DFT results

We ran LDA on YCo<sub>2</sub>Ge<sub>2</sub> (No. 139) and found that its atomic volume is 14.9 A^3/atom.
When TaAg<sub>3</sub> (No. 221) is calculated with TPSS, the theoretical energy gap is 0.00 eV.
We ran PBEsol on TaWN (P4/nmm) and found that its N(E) within ~0.2 eV of E<sub>F</sub> is 0.248 states/eV per atom, its G<sub>Hill</sub> is 189.2 GPa, its Young's modulus (Voigt–Reuss–Hill average) is 479.8 GPa, its C11 is 610.8 GPa, its C12 is 233.0 GPa and its C13 is 209.9 GPa.
We ran PBE on TiWCo<sub>6</sub> (No. 187) and found that its E<sub>f</sub> is -0.15 eV per atom.